DFT results

| compound | case | functional | remark | lower limit of log10 of the uptake rate on Ru(0001) over that on SiOCH (250 °C) | lower limit of log10 of the uptake rate on Ru(0001) over that on SiOCH (350 °C) | upper limit of log10 of the uptake rate on Ru(0001) over that on SiOCH (250 °C) | upper limit of log10 of the uptake rate on Ru(0001) over that on SiOCH (350 °C) |
|---|---|---|---|---|---|---|---|
| bare Ru(0001) versus methylated amorphous SiO2 (a model of SiOCH), with 2.8 Si-CH3 and 1.4 OH per nm² | initial uptake of tricarbonyl(2,3-dimethylbutadiene)ruthenium after the inhibitor (dimethylamino)trimethylsilane (100 Pa; a full layer wherever it stays), precursor at 10 Pa | transition-state theory on optB88-vdW//r2SCAN+rVV10 (no better than guessing on published processes) | r2SCAN+rVV10 missed its lab check on sticking probabilities; first steps on ideal surfaces, not a film's selectivity; one patch of a glass that a learned potential made; the limits are for a further step that takes 1 s or no time; the slab may have a lower form; this approach missed its lab check on selectivity; uptake on Ru(0001) is rough; uptake on SiOCH is rough | 4.5 | 3.7 | 7.4 | 8.3 |